| compound | space group | functional | atomic volume [A^3/atom] |
|---|---|---|---|
| BaCuInSn | R3m, rhombohedral | rev-vdW-DF2 | 29.5 |
| Rb2Mg3GeP4 | C222, orthorhombic | PET-MAD-S 1.6 (machine-learned potential) | 25.8 |